InGaZnO4 with an amorphous structure, O atom (of a hydroxyl; neighbours In at 2.13 Å (which has 5 O), In at 2.17 Å (6 O); H at 0.985 Å; 0.98 Å from the defect) at an O vacancy holding two H (charge 0; as one H on metal and a hydroxyl; the missing O was bonded to 3 In; nearest metals In at 2.0 Å, In at 2.1 Å, In at 2.3 Å, Zn at 3.0 Å and Zn at 3.2 Å) by DFT (r2SCAN) (remark: not checked against measurements; a learned potential made the glass; it may ionize in a larger cell; includes a lasting rearrangement of the glass; with the core hole its sign may differ) => ΔEB(O 1s, initial state) with respect to the pristine-film O average 0.71 eV, initial-state ΔBE(O 1s) vs. the same atom without the defect 0.91 eV